- SiH2Cl2* → SiH2Cl* + Cl* step on Ni/Si-terminated NiSi(111) carrying 1.3 preadsorbed N,N'-diisopropylacetamidinate (iPr-amd) ligands per nm², 1.54 nm² cell, iPr-amd: N,N'-diisopropylacetamidinate: r2SCAN+rVV10//rev-vdW-DF2 (remark: the same calculation in rev-vdW-DF2 missed its lab check on clean surfaces' barriers) activation barrier from the adsorbed reactant 0.53 eV, reverse activation barrier from the separately adsorbed products 1.91 eV, energy of the transition state relative to the gas-phase reactant -0.02 eV
- 2H-WS2 (space group P63/mmc) with Si replacing 2.08% of the S atoms (7.7×10²⁰ cm⁻³), bulk layered material, ordered neutral dopants, lattice constants fixed at pristine r2SCAN+rVV10 values, SOC neglected: LAK on r2SCAN+rVV10 geometries (remark: not checked against measurements) calculated band gap of the undoped host 1.193 eV, calculated gap between the doped cell's filled and empty bands (at the sampled k-points) 0.352 eV
- low-cristobalite SiO2(101) (single-silanol coverage: 4.9 nm⁻²), band of the bend of OH bonded to Si (mixed with the antisymmetric Al-O stretch of OH bonded to Al; the lower in wavenumber of 2 such; one mode per cell) at the reacting site before the step Al-O-H* + Hf(NMe2)4 → Al-O-Hf(NMe2)3* + HNMe2 (earlier: AlMe3 monomer binds at O-H and loses Me as CH4, then H2O replaces the grafted group's Me with OH, releasing CH4 (twice)), slab model with a cell area of 1.6 nm²: r2SCAN+rVV10 (remark: not checked against measurements; less sure, as it couples to atoms that were held) infrared intensity (per cell, field normal to the surface) 25 km/mol
- the reaction Ni(dmap)2* + H* → Ni(dmap)* + Hdmap* on Al-terminated Ni2Al3(10-11), Hdmap: 1-dimethylamino-2-propanol, dmap: 1-dimethylamino-2-propoxide: rev-vdW-DF2 (remark: this method missed its lab check; the barrier may be far too high, as the path may not begin at the reactant's lowest pose; an earlier saddle may be higher) activation barrier from the separately adsorbed reactants 1.86 eV
- substitutional Mn at a lattice site 0.8 Å below the stepped Ru(10-15) surface: rev-vdW-DF2 (remark: this method missed its lab check on pure metals; its moment differs between functionals, so its structure may too) substitution energy (Mn taken from a free Mn atom, Ru returned to solid Ru) -4.15 eV, segregation energy (from the like site 3.9 Å deep, negative if this site is favored) -0.25 eV
- amorphous indium gallium oxide with an atomic In:Ga ratio of 1:1, Ga atom (bonded to 4 O at 1.85 to 1.90 Å) (the lower in coupling of 2 such), defect-free, melt-quenched sample 7: HSE06 on r2SCAN geometries (remark: such values missed their lab check; a learned potential made the glass) quadrupole coupling C_Q of ⁷¹Ga 12.9 MHz
- Br adsorbed on free-standing single-layer 2H-MoSe2: r2SCAN+rVV10 + SOC (remark: such values missed their lab check) transition level above valence band (+1/0) -0.18 eV, transition level below conduction band (+1/0) 1.64 eV, transition level relative to the vacuum level (+1/0) -5.66 eV, transition level above valence band (0/-1) 0.74 eV, transition level below conduction band (0/-1) 0.73 eV, transition level relative to the vacuum level (0/-1) -4.74 eV
- NbN [Fm-3m], under a constant hydrostatic pressure of 8 GPa, in tension along [111], other stresses relaxed, stress and strain counted from the hydrostatic state: r²SCAN (remark: in r2SCAN the structure is unstable, or nearly so, even before it's strained) transverse strain (perpendicular to the load and to [1-10], at 40% tensile strain) -9.0 %, transverse strain (perpendicular to the load and to [1-10], at 42.5% tensile strain) -9.1 %, transverse strain (perpendicular to the load and to [1-10], at 45% tensile strain) -9.3 %, transverse strain (perpendicular to the load and to [1-10], at 47.5% tensile strain) -9.4 %, transverse strain (perpendicular to the load and to [1-10], at 50% tensile strain) -9.6 %, transverse strain (perpendicular to the load and to [1-10], at 52.5% tensile strain) -9.8 %